According to GGA-PBEsol, B2 MnNi (Pm-3m) has an incompressibility of 174 GPa.